Simulation summary

When Be incorporated on the Ga sublattice complexed with H at an interstitial site in zinc-blende gallium arsenide (charge 0, atom: As with 1 H at 1.53 Å and 3 Ga at 2.46 to 2.47 Å, 1.5 Å from the defect) is calculated with PBEsol ΔSCF on r2SCAN geometries (remark: such values missed their lab check; one k-point can split like atoms by about 0.3 eV), the As 3d core-level binding energy shift from the defect-free crystal is 0.54 eV.